Compound & Space group & Method & Remark & Volume per atom [Å3/atom] \\
\hline
rhombohedral KVCl6 & R-3 & AM05 & doubtful: it relaxed to a cell whose proportions differ from the given one's by over 8% & 31.6 \\